## AlCo6Ta in #187, neutral Al on the Co site (Al_Co) (site 2 of 2), 24 atoms per supercell
r2SCAN+rVV10 results
density of states within about 0.4 eV of the Fermi level: 0.779 states/eV per atom
spin polarisation near the Fermi level: -53.93 %
net spin moment of the cell: 17.12 μB
largest spin moment on one atom: 1.461 μB

## Ti6VSb2 in P-62m, Pb substituting for Sb, 1 in 6
SCAN+rVV10 results
density of states within about 0.4 eV of the Fermi level: 0.964 states/eV per atom